DFT results

1. wurtzite-phase Al0.67Sc0.33N(0001) layer between two platinum (111) contacts held at the same potential, 8 cation planes thick, ordered alloy with zigzag chains of the rarer cation, fcc Pt strained to fit the film, abrupt single-domain model, polarized from bottom to top, with one N vacancy in the layer of cation plane 5 from the bottom, one per 55 Å², neutral cell: LDA on r2SCAN+rVV10 geometries (remark: not checked against measurements) vacancy formation energy (relative to N2 at 0 K, uncorrected) 3.98 eV